First-principles data

Crystal & Space group & System & Theory & Remark & Result \\
\hline
Ge & - & Y at a substitutional site, charge state +1, off-center Y, free-carrier scattering neglected, defect concentration 1×10²⁰ cm⁻³ & HSE06 (partly with r2SCAN force constants) + T-matrix and Boltzmann transport & the same calculation in r2SCAN missed its lab check on dopants that give free carriers; from a small supercell, whose images affect the defect strongly; rough, as an atom is too loosely held to be harmonic & mean phonon-defect scattering rate τ⁻¹ at a frequency of 0.5 THz 0.34 ns⁻¹; mean phonon-defect scattering rate τ⁻¹ at a frequency of 1 THz 13 ns⁻¹; mean phonon-defect scattering rate τ⁻¹ at a frequency of 1.5 THz 58 ns⁻¹; mean phonon-defect scattering rate τ⁻¹ at a frequency of 2 THz 150 ns⁻¹; mean phonon-defect scattering rate τ⁻¹ at a frequency of 3 THz 100 ns⁻¹; mean phonon-defect scattering rate τ⁻¹ at a frequency of 4 THz 41 ns⁻¹ \\
cubic BAs & - & Sn-for-As substitution, charge state -1, free-carrier scattering neglected, defect concentration 1 × 10²⁰ cm⁻³ & r2SCAN + T-matrix and Boltzmann transport & this method missed its lab check on dopants that give free carriers & mean phonon-defect scattering rate τ⁻¹ at a frequency of 1.5 THz 0.12 ns⁻¹; mean phonon-defect scattering rate τ⁻¹ at a frequency of 2 THz 0.48 ns⁻¹; mean phonon-defect scattering rate τ⁻¹ at a frequency of 3 THz 6.2 ns⁻¹; mean phonon-defect scattering rate τ⁻¹ at a frequency of 4 THz 82 ns⁻¹; mean phonon-defect scattering rate τ⁻¹ at a frequency of 6 THz 41 ns⁻¹; mean phonon-defect scattering rate τ⁻¹ at a frequency of 8 THz 28 ns⁻¹ \\
GaN & - & Ge-for-Ga substitution, charge state +1, free-carrier scattering neglected, defect concentration 1 × 10²⁰ cm⁻³ & r2SCAN + T-matrix and Boltzmann transport & this method missed its lab check on dopants that give free carriers; the defect's scattering is probably a little low & mean phonon-defect scattering rate τ⁻¹ at a frequency of 1 THz 0.0035 ns⁻¹; mean phonon-defect scattering rate τ⁻¹ at a frequency of 1.5 THz 0.018 ns⁻¹; mean phonon-defect scattering rate τ⁻¹ at a frequency of 2 THz 0.060 ns⁻¹; mean phonon-defect scattering rate τ⁻¹ at a frequency of 3 THz 0.36 ns⁻¹; mean phonon-defect scattering rate τ⁻¹ at a frequency of 4 THz 1.7 ns⁻¹; mean phonon-defect scattering rate τ⁻¹ at a frequency of 6 THz 9.0 ns⁻¹ \\
BN & F$\bar{4}$3m & interstitial C atom, 1 × 10²⁰ cm⁻³ defects in the +1 charge state, 1 unpaired electron each, excluding scattering by free carriers & PBEsol (partly with r2SCAN force constants) + T-matrix and Boltzmann transport & the same calculation in r2SCAN missed its lab check on dopants that give free carriers; the defect's scattering is probably a little low; leaves out scattering by the defect's spin or reorientation; from a small supercell, whose images affect the defect strongly & mean phonon-defect scattering rate τ⁻¹ at a frequency of 3 THz 0.42 ns⁻¹; mean phonon-defect scattering rate τ⁻¹ at a frequency of 4 THz 1.5 ns⁻¹; mean phonon-defect scattering rate τ⁻¹ at a frequency of 6 THz 12 ns⁻¹; mean phonon-defect scattering rate τ⁻¹ at a frequency of 8 THz 71 ns⁻¹; mean phonon-defect scattering rate τ⁻¹ at a frequency of 12 THz 230 ns⁻¹; mean phonon-defect scattering rate τ⁻¹ at a frequency of 16 THz 150 ns⁻¹ \\